| Formula | Case | Method | Remark | Electron energy at the peak of the ionization cross section [eV] |
|---|---|---|---|---|
| gaseous AlBr3(NCMe) | name: (acetonitrile)tribromoaluminium | binary-encounter-Bethe (BEB) theory on G0W0 levels//ωB97X-D3(BJ) | not checked against measurements | 62 |
| gaseous SbBr2(NH2) | name: amidodibromoantimony | binary-encounter-Bethe (BEB) theory on G0W0 levels//ωB97X-D3(BJ) | not checked against measurements | 61 |